Computed values

| formula | space group | case | method | remark | result |
|---|---|---|---|---|---|
| ordered MgHf$_{0.5}$Zr$_{0.5}$IrGa | #115 | - | HSE06 hybrid DFT | - | DOS within ~0.2 eV of E$_F$ 0.295 states/eV per atom |
| Mg2Ir4InGe3 | P-4m2 | - | r2SCAN meta-GGA | - | mean atomic volume 17.6 A^3/atom |
| Ag$_3$NbS$_2$Se$_2$ | #35 | - | DFT (PBEsol) | - | lowest zone-center optical phonon frequency (negative if imaginary) 46.04 cm⁻¹ |
| B2 CuTi | Pm-3m | - | DFT (PBEsol) | without LO-TO splitting | highest optical phonon frequency at Γ 207 cm⁻¹ |
| BaSb | #12 | - | r2SCAN meta-GGA | - | DOS within ~0.2 eV of E$_F$ 0.147 states/eV per atom; energy relative to the P-62m phase 53.63 meV per atom; Fermi-surface average of v$_F$ 2.531 10⁵ m/s |
| Li$_2$IrBr$_2$Cl$_4$ | #2 | ε$_{biax}$ = +1% in the (001) plane | rev-vdW-DF2 | - | mean atomic volume 22.0 A^3/atom |
| VAg$_2$ | #71 | - | WC | not the ground state; doubtful | DOS within ~0.2 eV of E$_F$ 1.139 states/eV per atom; Fermi-surface average of v$_F$ 1.991 10⁵ m/s |
| ordered Zn$_{0.5}$Cd$_{0.5}$S$_{0.5}$Se$_{0.25}$Te$_{0.25}$ | #38 | - | DFT (PBEsol) | - | mean atomic volume 24.8 A^3/atom |